{"compound": "wurtzite GaN with 25% Sc on the cation sublattice", "system": "stress-free, one quasi-random Ga36Sc12N48 cell, lowest unconstrained path found for polarization reversal in 48 formula units", "method": "DFT (LDA)", "remark": "not checked against measurements", "ferroelectric switching energy barrier [meV per formula unit]": 94.4}
{"compound": "wurtzite GaN:Mg (12.5% of cation sites) with compensating N vacancies (4.17% of N sites)", "system": "stress-free, one quasi-random Ga42Mg6N46 cell, uniform polarization reversal through the layered hexagonal structure", "method": "HSE06 on r2SCAN+rVV10 geometries", "calculated band gap (at the transition state) [eV]": 0.90}
{"compound": "product complex of the vapor-phase ligand redistribution Rh(CH2CHCH2)3 + AlI3 → Rh(CH2CHCH2)2I + Al(CH2CHCH2)I2", "system": "singlet", "method": "ωB97X-D3(BJ)", "ΔS(298 K, 1 bar) relative to separated reactants [J/(mol K)]": -165.7, "Rh···I separation in the additional bonding contact between the reactants [Å]": 2.74, "Mayer bond order (MBO) of the additional Rh–I bond linking the reactants": 0.54, "total Hirshfeld charge of the reactant 1 fragment [e]": 0.09}
{"compound": "amorphous Si4O5N2", "system": "reaction Si-O + NH3 → Si-NH2 + H-O of one molecule with one Si-O bond, mean over 3 typical bonds", "method": "r2SCAN on r2SCAN+rVV10 geometries", "remark": "barely checked against measurements; a learned potential made the glass; probably about 0.2 eV too low, to judge by coupled cluster on molecules; at some sites the attacked bond doesn't fully break", "saddle-point energy (isolated molecule + pristine glass taken as zero) [eV]": 2.53, "activation energy Ea from the lowest-energy pre-reaction state at the bond [eV]": 2.25}
{"compound": "cyclo[C(CHC)CCCHCH]* → CCHCHC(C)CHC* on Ir(111)", "method": "RPBE//rev-vdW-DF2", "remark": "the saddle has no imaginary mode on a rigid slab; DFT didn't follow the whole path", "activation energy (Ea) relative to the adsorbed reactant state [eV]": 0.26}
{"compound": "one hydrogen atom introduced into the amorphous Ta36Si14N50 structure", "system": "mean over cells, most stable site half filled in equilibrium with ideal H2 gas", "method": "PBEsol on rescaled r2SCAN geometries", "remark": "not checked against measurements; a cell of the glass isn't fully settled; a learned potential made the glass", "lg(p_gas/bar) at 25 °C": -9.3, "lg(p_gas/bar) at 100 °C": -6.0, "lg(p_gas/bar) at 400 °C": -0.1}
{"compound": "WSi2", "space_group": "I4/mmm", "system": "C11b structure, in tension along [110], other stresses relaxed", "method": "RPBE", "remark": "the same calculation in r2SCAN missed its lab check; in r2SCAN an instability sets in before the peak", "ideal strength in tension (first peak of the true stress vs. strain curve) [GPa]": 39.2}
{"compound": "aqueous cleavage of the Si-P bond of SiH2(OH)-PH2 (a cluster model of phosphorus-doped silicon) by OH⁻", "system": "3 further explicit waters, etchant at 1 mol/L, associative path", "method": "r2SCAN-D4/SMD//B3LYP-D4", "remark": "this method missed its lab check; the change with temperature is unreliable", "log₁₀(k_TST/s⁻¹) per bond (80 °C, [etchant] = 1 M)": 4.5}
{"compound": "dissociation step *Mo(C6H6)(CO)3 → *Mo(CO)3 + *C6H6 on O/Mo(110) with 11.4 O atoms per nm² already on the surface", "system": "1.75 nm² cell", "method": "harmonic transition-state theory on RPBE//rev-vdW-DF2", "remark": "the layer rearranges into a higher form than its reference, and a lower one may exist; the layer has a lower arrangement that the search missed; the surface itself rearranges; only an estimate, as no saddle converged", "log10 of the site-normalized backward rate constant in s⁻¹ at unit coverages, 300 °C": -8.7}
{"compound": "Ru(0001), with a full layer of H in fcc hollows", "system": "reaction SiMe3(NMe2) → C5H14NSi* + H* (by C-H scission; SiMe3(NMe2) = (dimethylamino)trimethylsilane), 1.01 nm² cell", "method": "optB88-vdW//r2SCAN+rVV10", "remark": "r2SCAN+rVV10 missed its lab check on barriers; a structure isn't fully relaxed; the saddle may be that of another motion", "activation energy Ea referenced to the adsorbed state [eV]": 1.41, "energy of the transition state with respect to the separated reactants [eV]": 0.64}
{"compound": "clean TiN(100)", "system": "MoO2Cl2 adsorbed on a full inhibitor layer of pyrrole (bound by pyrrole → C4H4N* + ½ H2; 3.9 per nm²), 1.78 nm² cell", "method": "rev-vdW-DF2//r2SCAN+rVV10", "remark": "not checked against measurements; the inhibitors move aside, over an unknown barrier", "non-dissociative adsorption energy (negative if bound) [eV]": -1.62}
{"compound": "dissociative ionization of gas-phase GeH3I by electron impact to give GeH3⁺ + I + 2e⁻", "method": "B2GP-PLYP-D3(BJ)//ωB97X-D3(BJ)", "remark": "not checked against measurements", "thermochemical threshold at 0 K [eV]": 10.75}
{"compound": "gas-phase dissociation Hf(SMe)4⁺ → Hf(SMe)3⁺ (rearranged) + SMe", "method": "ωB97M-V//ωB97X-D3(BJ)", "remark": "not checked against measurements", "reaction energy for dissociation at 0 K [eV]": 1.90}
{"compound": "interstitial H at the interface between SiO2 and Si0.75Ge0.25(110) strained to the Si lattice", "system": "0.1 Å into the Si0.75Ge0.25 from interface 2, bonded to 2 Si at charge +1, bonded to 1 Si at charge -1", "method": "TASK", "remark": "one site in one model; a metastable level in HSE06; the same calculation in HSE06 missed its lab check", "ε(0/-1) − E_VBM, Si0.75Ge0.25 [eV]": 0.08}
{"compound": "amorphous ternary oxide containing gallium and zinc in a mole ratio of 1 to 1", "system": "O atom (bonded to 1 Ga and 2 Zn; 3.06 Å from the defect) at an O vacancy holding two H (charge +2; as one H on metal and a hydroxyl; the missing O was bonded to 2 Ga and 2 Zn; nearest metals Ga at 1.8 Å, Zn at 2.6 Å, Zn at 2.9 Å, Ga at 3.0 Å and Zn at 3.1 Å)", "method": "LAK on r2SCAN geometries", "remark": "such values missed their lab check; a learned potential made the glass", "NQCC C_Q for ¹⁷O [MHz]": 3.98}
{"compound": "gaseous GaCl2(NMe3)", "system": "name: dichloro(trimethylamine)gallium", "method": "binary-encounter-Bethe (BEB) theory on Hartree-Fock orbitals with an ωB97M-V threshold", "remark": "not checked against measurements", "electron-impact ionization rate constant (Maxwellian EEDF, Te = 2 eV) [m³/s]": 5.8e-16, "electron-impact ionization rate constant (Maxwellian EEDF, Te = 3 eV) [m³/s]": 4.1e-15, "electron-impact ionization rate constant (Maxwellian EEDF, Te = 5 eV) [m³/s]": 2.5e-14, "electron-impact ionization rate constant (Maxwellian EEDF, Te = 10 eV) [m³/s]": 1.3e-13}
{"compound": "Si(110):H (1 H per top Si)", "system": "etch step (*Si)(*SiH)SiF2 + HCl(g) → (*Si)SiClF2 + *SiH2 (HCl breaking the Si-Si chain bond; once the site has reacted with 1 HF), 1.25 nm² cell", "method": "transition-state theory on RPBE//r2SCAN+rVV10", "remark": "r2SCAN+rVV10 missed its lab check on barriers", "log10 reaction rate (s⁻¹ per free site, from gas, 1 Torr, 25 °C)": -21.6, "log10 reaction rate (s⁻¹ per free site, from gas, 1 Torr, 250 °C)": -11.1, "log10 reaction rate (s⁻¹ per free site, from gas, 1 Torr, 600 °C)": -5.4}
{"compound": "gas-phase dissociation FeCp(CO)2⁺ → FeCp(CO) + CO⁺", "method": "ωB97M-V//ωB97X-D3(BJ)", "remark": "not checked against measurements", "reaction energy for dissociation at 0 K [eV]": 8.56}
{"compound": "formation of adsorbed bromine and hydrogen atoms from adsorbed HBr on silicon-terminated hexagonal MoSi2(10-11)", "method": "rev-vdW-DF2", "remark": "this method missed its lab check", "activation energy (Ea) relative to the adsorbed reactant state [eV]": 0.06, "transition-state energy referenced to the vapour-phase reactant [eV]": -0.23}
{"compound": "amorphous InGaZnO4 (cooled at 270 K/ps)", "system": "O atom (bonded to 2 In, 1 Ga and 1 Zn; 2.69 Å from the defect) at an O vacancy holding one H (charge -1; as H on metal; the missing O was bonded to 2 In and 1 Ga; nearest metals Ga at 1.6 Å, In at 2.1 Å, In at 2.7 Å, Ga at 3.5 Å and Ga at 3.6 Å)", "method": "HSE06 on r2SCAN geometries", "remark": "such values missed their lab check; a learned potential made the glass; it may ionize in a larger cell; metals trap two of the electrons, and in HSE06 such forms are almost never as stable as charge +1", "NQCC C_Q for ¹⁷O [MHz]": 4.06}
{"compound": "clean Cu(111) surface", "system": "bis(ethylcyclopentadienyl)ruthenium adsorbed on a full inhibitor layer of CF3COOH (bound by CF3COOH → C2O2F3* + ½ H2; 6.1 per nm²), less one molecule per cell,, 1.48 nm² cell", "method": "optB88-vdW//r2SCAN+rVV10", "remark": "not checked against measurements; the adsorbed precursor is ionized, so this holds only at about one per cell", "non-dissociative adsorption energy (negative if bound) [eV]": -1.40}
{"compound": "AlHf2", "space_group": "I4/mcm", "system": "r2SCAN structure", "method": "r2SCAN + Boltzmann transport with a constant mean free path", "remark": "this method missed its lab check; so anisotropic that a polycrystal's value can lie far from the mean", "effective carrier density derived from the magnitude of the averaged Hall coefficient at 295 K [×10²² cm⁻³]": 3.15, "μH/λ at 295 K (mean free path λ in nm) [cm²/Vs]": 1.47}
{"compound": "regular O atom near the interface of amorphous Al2O3 on β-Ga2O3(-201)", "system": "2.6 Å into the amorphous Al2O3 from interface 2, total charge +1, reaction: O-H → H on another O, sought towards the channel's middle", "method": "HISS", "remark": "one path at one site in one model; not checked against measurements", "ΔE‡ (forward) [eV]": 0.20}
{"compound": "aqueous cleavage of the Si-C bond of Si(OH)3-CH2Cl (a cluster model of a low-k film, as made or after a plasma) by HF", "system": "3 further explicit waters, etchant at 1 mol/L, associative path", "method": "LC-ωPBE-D3(BJ)/SMD//B3LYP-D4", "remark": "this method missed its lab check", "ΔGRC relative to isolated reactants (T = 25 °C) [kJ/mol]": 17.0, "free energy of TS1 with respect to the isolated reactants at 25 °C (Si–F formation with 2 H transfers) [kJ/mol]": 58.5, "Gibbs free energy of the intermediate (adduct) relative to the separated reactants at 25 °C [kJ/mol]": 44.1, "free energy of the second transition state (Si–C bond breaking, 2 hydrogen transfers) with respect to the isolated reactants at 25 °C [kJ/mol]": 161.9, "ΔG(separated reactants → product complex) at 25 °C [kJ/mol]": -96.7}
{"compound": "homogeneous gas reaction in which MoF6 and SiH2Cl2 swap ligands to yield MoHF5 and SiHCl2F", "method": "ωB97M-V//ωB97X-D3(BJ)", "remark": "not checked against measurements", "ΔrH(298 K) [kJ/mol]": -33.4, "ΔG of reaction at 100 °C and 1 bar [kJ/mol]": -43.4, "ΔG of reaction at 200 °C and 1 bar [kJ/mol]": -46.1, "ΔG of reaction at 300 °C and 1 bar [kJ/mol]": -48.7, "ΔG of reaction at 400 °C and 1 bar [kJ/mol]": -51.2}
{"compound": "isolated Bi adatom on an unsupported hBN monolayer", "method": "rev-vdW-DF2", "thermodynamically stable charge state with the Fermi level at mid-gap [e]": 0.00}
{"compound": "tungstenite (tungsten disulfide)", "space_group": "P63/mmc", "system": "Sc_{W} center, in the growth that favours it most, with chemical potentials relative to the elements of -5.54 eV for Sc and -2.74 eV for W", "method": "r2SCAN+rVV10 with HSE06 band edges", "remark": "not checked against measurements", "energy of formation for net charge 0 with the electron chemical potential at the VBM [eV]": 2.71, "energy of formation for net charge -1 with the electron chemical potential at the VBM [eV]": 2.83, "energy of formation for net charge -2 with the electron chemical potential at the VBM [eV]": 3.83, "formation energy with the Fermi level at midgap [eV]": 2.04}
{"compound": "Al(N(CH3)2)F2* → Al(N(CH3)2)F* + F* on the Al/Co-terminated CoAl(110) surface", "method": "harmonic transition-state theory on r2SCAN+rVV10//rev-vdW-DF2", "remark": "the same calculation in rev-vdW-DF2 missed its lab check on barriers; no saddle was found on the path; the slab's lower magnetic state isn't used", "log10 of the rate constant of the forward reaction in s⁻¹ at 200 °C": 7.7, "log10 of the rate constant of the forward reaction in s⁻¹ at 300 °C": 8.9, "log10 of the rate constant of the forward reaction in s⁻¹ at 400 °C": 9.7, "log10 of the site-normalized backward rate constant in s⁻¹ at unit coverages, 300 °C": 13.1, "log10 of the reactive sticking coefficient at 300 °C": 0.0}
{"compound": "gaseous BrF3⁺", "system": "doublet, cation of: bromine trifluoride", "method": "ωB97X-D3(BJ)", "zero-point vibrational energy [eV]": 0.185}
{"compound": "SiGe", "space_group": "F-43m", "system": "lattice Ge atom given an initial recoil energy, bonded to 4 Si, 144-atom cell at 0 K, kicked about 3° off [100], 52° from pointing at a bonded neighbour, on a line that passes 1.8 Å from the Si atom 4.2 Å ahead, one trajectory after a recoil of 17.2 eV", "method": "r2SCAN molecular dynamics", "kinetic energy of the primary knock-on atom at 6.34 fs [eV]": 16.12, "kinetic energy of the primary knock-on atom at 8.06 fs [eV]": 15.54, "kinetic energy of the primary knock-on atom at 11.6 fs [eV]": 14.19, "kinetic energy of the primary knock-on atom at 19.22 fs [eV]": 11.56, "kinetic energy of the primary knock-on atom at 27.61 fs [eV]": 9.80, "kinetic energy of the primary knock-on atom at 38.94 fs [eV]": 8.69}
{"compound": "TiSi2", "space_group": "Fddd", "system": "randomly placed interstitial C atoms, 11.9 per 100 lattice sites", "method": "LDA on PBEsol geometries", "remark": "a cell changed shape, which a film might not allow", "DOS at EF [states/(eV atom)]": 0.34}
{"compound": "a-Si3N4 with 4.3 NH2/nm² and 4.3 NH/nm²", "system": "reaction Mo(CO)6 → Mo(CO)5* + CO at a full inhibitor layer of acetylacetone (enol) (bound by Hacac + NH2* → C5H7O2* + NH3; 3.4 per nm²), 1.16 nm² cell", "method": "HSE06-D3(BJ)//r2SCAN+rVV10", "remark": "not checked against measurements; from a constrained structure, not a true saddle; its edge-sharing tetrahedra may be unusually reactive; one patch of a glass that a learned potential made; the slab has a lower form", "energy of the transition state with respect to the separated reactants [eV]": 5.82, "activation energy Ea referenced to the adsorbed state [eV]": 6.33, "change in transition-state energy on inhibition, inhibited minus uninhibited, most favourable site on each surface [eV]": 5.34}